Simulation summary

formula, symmetry, case, method, remark, result
rock-salt LaAs, Fm-3m, "(110) surface, 15.3 Å film", PET-OMAD-S (machine-learned potential), -, surface energy 0.9 J/m2
TaMoS4, P-6m2, "neutral molybdenum vacancy, 24-atom cell, chemical potentials of the pure elements", vdW-DF-C09, doubtful: it includes the strain energy of another functional's geometry, formation energy 6.8 eV